First-principles data

[ensemble Monte Carlo (on r2SCAN's valleys corrected by HSE06)] Sr3Ga2P4 (space group #15) (remark: with couplings borrowed from higher states): maximum drift velocity of electrons at 600 K = 0.237 10⁷ cm/s, field at which electrons reach 90% of their maximum velocity at 600 K = 190 kV/cm, electron mobility along the field by Monte Carlo at 600 K = 21 cm²/(V s), mean energy of electrons at 100 kV/cm and 600 K = 0.144 eV, mean velocity of electrons over their first 50 nm at 100 kV/cm and 600 K = 0.16 10⁷ cm/s, drift velocity of electrons at 100 kV/cm and 600 K = 0.16 10⁷ cm/s
[r2SCAN] V3N2 (space group R-3c): spread of the superconducting gap over the Fermi surface in r2SCAN = 26 %, coherence length without defects in r2SCAN = 19 nm, London penetration depth without defects in r2SCAN = 76 nm, product of λ and the phonons' mean square energy in r2SCAN = 1164 meV², logarithmic mean energy of the phonons that couple in r2SCAN = 32.0 meV, depairing current density without defects = 93.38 MA/cm²
[r2SCAN] ZnBe2S3 (space group #43): bulk modulus = 90 GPa
[HSE06] Cd4BeTe5 (space group #82): calculated band gap = 1.91 eV